With r²SCAN+rVV10, we obtain for a free-standing (010) slab of antipolar orthorhombic (Pbca) ZrO2 with 6 cation layers (indices based on a 10.1 × 5.3 × 5.1 Å unit cell, -3% in-plane biaxial strain, no adsorbates) (remark: not checked against measurements) an in-plane stress σ along the 4.93 Å cell vector (bulk reference at the same strain, + tensile, − compressive) of -11.51 GPa, an in-plane stress perpendicular to the 4.93 Å cell edge in the bulk crystal at the same strain (tensile positive) of -10.67 GPa, a magnitude of σ_xy in the identically strained bulk (x along the 4.93 Å cell edge, y in-plane) of 0.01 GPa, a longitudinal surface stress along the 4.93 Å edge of the surface cell (negative if compressive) of 1.13 N/m, a surface stress σ_s perpendicular to the 4.93 Å cell vector (negative if compressive) of 0.63 N/m and a magnitude of the surface shear stress along the 4.93 Å cell edge of 0.04 N/m.